formula; system; functional; remark; result
α-cristobalite SiO2(101) with 4.9 single silanols per nm²; reaction O-H* + BCl3 + H2O → O-BCl2* + HCl + H2O (first ligand exchange), 1.63 nm² cell; transition-state theory on rev-vdW-DF2//r²SCAN+rVV10; "r2SCAN+rVV10 missed its lab check on barriers; the products lie above the transition state"; "common logarithm of the barrier-crossing rate constant in s⁻¹, starting from an intermediate, T = 100 °C 7.6; common logarithm of the barrier-crossing rate constant in s⁻¹, starting from an intermediate, T = 200 °C 9.0; common logarithm of the barrier-crossing rate constant in s⁻¹, starting from an intermediate, T = 300 °C 9.9; common logarithm of the barrier-crossing rate constant in s⁻¹, starting from an intermediate, T = 400 °C 10.5"
β-Si3N4(0001) with NH2 and NH coverages of 6.0 and 6.0 nm⁻²; etch step (*N)2(*NH)SiCl + HF(g) → (*N)2SiClF···*NH2 (HF adding across the Si-N back bond (to *NH)), 1.50 nm² supercell; transition-state theory on r²SCAN+rVV10; "this method missed its lab check on barriers; a higher saddle may lie on the way"; "log₁₀ of the surface reaction rate constant k (s⁻¹) from the adsorbed state at 25 °C -14.7; log₁₀ of the surface reaction rate constant k (s⁻¹) from the adsorbed state at 250 °C -3.0"
otherwise clean Si(001)-2×1, strained by −3.0% in its plane; "reaction SiH3* → SiH2* + H* (decomposition of an adsorbed fragment; the group's H moves to a surface Si atom that is three or more bonds from its site, and its Si atom bonds to a surface Si atom that is two bonds from its site) at the two atoms of one dimer (Si-SiH3 and Si-H), 2.22 nm² cell"; transition-state theory on RPBE//r²SCAN+rVV10; "r2SCAN+rVV10 missed its lab check on barriers; a state with two lone dangling bonds may have a lower, spin-polarized form"; "lg(k/s⁻¹) at 400 °C 3.0; lg(k/s⁻¹) at 600 °C 5.0; lg(k/s⁻¹) at 800 °C 6.3; lg(k/s⁻¹) at 1000 °C 7.1"
bare Ge(100) with asymmetric dimers in a p(2×2) arrangement; "reaction ZnEt* → Zn* + Et* (further dissociation; following ZnEt2 → ZnEt* + Et*; the grafted Zn is bonded to one Ge of the surface), surface cell area 1.28 nm²"; transition-state theory on rev-vdW-DF2//r²SCAN+rVV10; not checked against measurements; "lg(k/s⁻¹) at 100 °C 5.6; lg(k/s⁻¹) at 200 °C 7.0; lg(k/s⁻¹) at 300 °C 7.9; lg(k/s⁻¹) at 400 °C 8.5"
clean GaAs(110); "reaction Te(C2H5)2(g) → TeC2H5* + C2H5* (dissociative adsorption; TeC2H5 goes to the Ga atom and C2H5 to the As atom) at two bonded surface atoms (bare Ga and bare As), 1.35 nm² cell"; transition-state theory on ωB97M-V//r²SCAN+rVV10; r2SCAN+rVV10 missed its lab check on barriers; "log10 k (s⁻¹) for barrier crossing from the adsorbed state, 400 °C -3.5; log10 k (s⁻¹) for barrier crossing from the adsorbed state, 550 °C -0.4; log10 k (s⁻¹) for barrier crossing from the adsorbed state, 700 °C 1.8"
hydroxylated α-Al2O3(0001), with 15.3 bridging OH per nm²; reaction O-H* + Mn(EtCp)2 → O-Mn(EtCp)* + EtCpH (first ligand exchange), 1.37 nm² cell; transition-state theory on HSE06-D3(BJ)//r²SCAN+rVV10; "r2SCAN+rVV10 missed its lab check on barriers; crowded by its periodic images"; "log10 k (s⁻¹) for barrier crossing from the adsorbed state, 100 °C 0.4; log10 k (s⁻¹) for barrier crossing from the adsorbed state, 200 °C 3.1; log10 k (s⁻¹) for barrier crossing from the adsorbed state, 300 °C 4.9; log10 k (s⁻¹) for barrier crossing from the adsorbed state, 400 °C 6.1"
hydroxylated wurtzite ZnO(0001) with 5.6 bridging OH/nm²; "reaction O-Sn(OMe)3* + H2O → O-Sn(OH)(OMe)2* + MeOH (co-reactant's ligand exchange; following O-H* + Sn(OMe)4 → O-Sn(OMe)3* + MeOH; the grafted Sn is bonded to one O and one OH of the surface), surface cell area 1.08 nm²"; transition-state theory on RPBE//r²SCAN+rVV10; "r2SCAN+rVV10 missed its lab check on barriers; a higher saddle may lie on the way; the barrier may be largely the molecule's release from another site; the polar slab has an unscreened field"; log10 k (s⁻¹) for barrier crossing from the adsorbed state, 400 °C 10.6
Ge-terminated Si(001)-2×1, otherwise clean; "reaction SiHCl* → SiCl* + H* (decomposition of an adsorbed fragment; the group's H moves to a surface Ge atom that is two bonds from its site) bridging the two atoms of one dimer (Ge and Ge), 2.36 nm² surface cell"; transition-state theory on RPBE//r²SCAN+rVV10; r2SCAN+rVV10 missed its lab check on barriers; "log₁₀[k(400 °C)/s⁻¹] for the barrier-crossing step 5.8; log₁₀[k(600 °C)/s⁻¹] for the barrier-crossing step 7.5; log₁₀[k(800 °C)/s⁻¹] for the barrier-crossing step 8.6; log₁₀[k(1000 °C)/s⁻¹] for the barrier-crossing step 9.3"